crystal	symmetry	theory	result
LiC9	P6/mmm, No. 191	DFT-r2SCAN	energy released on reaction with solid magnesium 0.00 eV per Mg atom; first-step magnesium uptake by weight of starting material 0.0 %
PtCoO2 (0001) on Cu (111)	-	r2SCAN+rVV10	work of interfacial separation 4.94 J m-2; minimum distance across the interface d_min 2.39 Å; contact potential difference Φ(PtCoO2) − Φ(Cu) 0.210 eV